First-principles data

GeSi3 (I-42d)
functional: r2SCAN with independent particles and G0W0's gap
variation of the optical absorption onset with polarisation: 0.27 eV
ion-clamped dielectric constant within the independent-particle approximation (IPA): 11.23
theoretical maximum solar cell efficiency for a film 500 nm thick: 4.3 %
optical absorption coefficient α at 589 nm: 0.00 per μm

MgCdZn2S4 (I-42m)
functional: r2SCANh
volume: 21.7 A^3/atom

Cu2GeSe4 (112) (I-42m)
functional: r2SCAN+rVV10
surface energy: 0.59 J/m²

CrPS3 (C2/m)
functional: r2SCAN+rVV10
net spin moment: 0.60 Bohr magnetons per atom

Sc4GeN3 (P63/mmc)
functional: DFT-r2SCAN
volume: 13.3 A^3/atom

Sr3Ga3NbSi2O14 (P321)
functional: DFT-r2SCAN
LTC in the direction of easiest heat flow at 300 K from the phonon Boltzmann equation at the r2SCAN level: 2.51 W/(m·K)

Pd-Hf-In compound Pd2HfIn (Fm-3m)
functional: DFT (LDA)
density: 12.56 g/cm^3
decomposition energy (negative if stable): -15 meV atom⁻¹
total DOS at the Fermi energy: 0.57 per eV per atom

NiAs-type MgSe (P63/mmc)
functional: DD-r2SCANH with spin-orbit coupling
calculated energy band gap: 3.93 eV
experimental value: MgSe (zinc blende, F-43m): band gap = 4.05 eV (300 K)